crystal & space group & system & method & remark & result & experiment \\
\hline
ordered PbSe$_{0.5}$Te$_{0.5}$ & P2/m & sulfur-on-selenium substitution (SSe) (site 2 of 2), 1 in 6 & PBEsol & - & energy of substitution 0.08 eV & - \\
hafnium tungsten titanium oxide (Hf$_{2}$WTiO$_{8}$) & Cmm2 & - & HSE06 & - & highest spin moment of any atom 0.729 Bohr magnetons & - \\
ordered Cd$_{0.75}$Hg$_{0.25}$Te & P3m1 & (11$\bar{2}$0) facet, 11.5 Å film & r2SCAN & - & electron affinity (EA) 3.97 eV & - \\
zirconium copper phosphide (Zr$_{4}$CuP) & P4/mcc & neutral phosphorus antisite on the copper site (PCu), 24-atom cell & LDA & - & density of states within about 0.4 eV of the Fermi energy 0.864 states/eV per atom & - \\
calcium palladium phosphide (CaPd$_{4}$P$_{2}$) & P4$_{2}$/mnm & (001) facet, 5.5 Å film & HISS & doubtful & density of states within about 0.2 eV of the Fermi energy 0.509 states/eV per atom & - \\
ordered GaP$_{0.25}$As$_{0.75}$ & P3m1 & neutral gallium-site vacancy (VGa) (site 4 of 8), 48-atom cell & r2SCAN & - & avg. 1NN radial relaxation around the defect (+ outward, − inward) -0.067 angstrom; largest displacement magnitude among host-lattice atoms 0.133 angstrom & - \\
La2Cu2Ga & C2/m & - & r²SCAN+D4 & - & density of states within about 0.4 eV of the Fermi energy 0.804 states/eV per atom & - \\
rhodium bismuth sulfide (Rh$_{3}$Bi$_{2}$S$_{2}$) & R$\bar{3}$m & aluminum-on-rhodium substitution (AlRh), 1 in 12 & PET-OMat-S (machine-learned potential) & - & energy of substitution 0.31 eV & - \\
SnSTe & Imma & neutral tellurium-site vacancy (VTe), 36-atom cell, from the pure elements & PBEsol & - & defect formation enthalpy ΔH$_{f}$ 0.66 eV & - \\
Ti$_{2}$Mo$_{8}$Ge$_{3}$Si$_{3}$ & P1 & neutral titanium antisite on the germanium site (TiGe) (next to 2 Ge and 8 Mo), 32-atom cell & TM & - & density of states within about 0.4 eV of the Fermi energy 0.614 states/eV per atom & - \\
YC$_{3}$O$_{6}$H$_{3}$ & R3m & neutral hydrogen-site vacancy (VH), 26-atom cell & HSE06 & - & calculated largest eigenvalue gap in the neighborhood of the Fermi level 3.471 eV; calculated E$_{gap}$ (HOMO-LUMO) 3.471 eV; net spin magnetization integrated over the cell 1 Bohr magnetons; highest spin moment of any atom 0.229 Bohr magnetons & - \\
Ga$_{6}$P$_{3}$As$_{2}$Sb & Pmm2 & neutral phosphorus-site vacancy (VP) (site 3 of 3), 24-atom cell & SCAN+rVV10 & - & calculated E$_{gap}$ (HOMO-LUMO) 0.000 eV & - \\
Ti2GaGe3 & Amm2 & - & PET-OMAD-S (machine-learned potential) & - & ΔE$_{f}$ -0.52 eV per atom & - \\
titanium tantalum niobium germanide (TiTa$_{3}$Nb$_{2}$Ge$_{3}$) & R3 & - & PET-OMat-S (machine-learned potential) & - & ΔE$_{f}$ 0.02 eV per atom & - \\
Au3Cu2 & Immm & (001) surface, 15.0 Å film & TM & doubtful: it includes the strain energy of another functional's geometry & surface energy σ 1.51 J/m² & Cu0.4Au0.6 (alloy): mean surface energy 0.91 J/m² (1123 K) \\
TiMnFeAl & F-43m & - & PBEsol+DMFT & - & maximum dynamically screened moment of a d shell in the paramagnetic state 1.655 Bohr magnetons; maximum instantaneous local moment of a d shell 2.388 Bohr magnetons; mass enhancement m*/m 2.548 & - \\